Formula, Symmetry, System, Functional, Unit-cell parameter a [Å], c-axis length [Å], Density [g/cm3], Mean distance to the closest neighbouring atom [Å], Minimum distance from Mg to its nearest neighbors [Å], Maximum first-shell bond length around magnesium [Å]
MgTe3, P-421m, -1% biaxial strain in the (001) plane, DFT (PBEsol), 7.694, 4.382, 5.212, 2.838, 2.833, 2.833